DFT results

We ran optB88-vdW//rev-vdW-DF2 on the reaction of adsorbed Al(CH3)2 with adsorbed MoF5 to form adsorbed Al(CH3)2F and MoF4 on Mo(110) (remark: this method puts whole depositions too far uphill; a pose with a barely broken bond is lower) and found that its reaction energy (each species adsorbed separately) is -1.07 eV.
We ran RPBE//rev-vdW-DF2 on the surface reaction RuCl4* + Si* ⟶ RuCl3* + SiCl* on the Ru(0001) slab (remark: this method puts whole depositions too far uphill) and found that its reaction energy (each species adsorbed separately) is -0.18 eV.